{"compound": "orthorhombic B4MoNbW2", "space_group": "Amm2", "method": "DFT-r2SCAN", "electrons per atom (filled shells, B 2p)": 2.5, "band centre from the Fermi level (filled shells, B 2p) [eV]": -5.58}
{"compound": "hexagonal Ga3PtSn2Y3", "space_group": "P-62m", "method": "DFT-r2SCAN", "electrons per atom (filled shells, Ga 4p)": 2.2, "band centre from the Fermi level (filled shells, Ga 4p) [eV]": -3.77, "electrons per atom (filled shells, Sn 5s)": 1.3, "band centre from the Fermi level (filled shells, Sn 5s) [eV]": -8.09, "electrons per atom (filled shells, Sn 5p)": 2.9, "band centre from the Fermi level (filled shells, Sn 5p) [eV]": -2.96}
{"compound": "Ta10Ge6B", "space_group": "P-31m", "method": "DFT-r2SCAN", "electrons per atom (filled shells, B 2p)": 2.6, "band centre from the Fermi level (filled shells, B 2p) [eV]": -3.68}
{"compound": "cubic Bi12CaIr4", "space_group": "Im-3", "method": "r²SCAN+rVV10", "electrons per atom (filled shells, Ir 5d)": 8.1, "band centre from the Fermi level (filled shells, Ir 5d) [eV]": -3.06, "electrons per atom (filled shells, Bi 6s)": 1.8, "band centre from the Fermi level (filled shells, Bi 6s) [eV]": -11.42, "electrons per atom (filled shells, Bi 6p)": 3.2, "band centre from the Fermi level (filled shells, Bi 6p) [eV]": -3.37}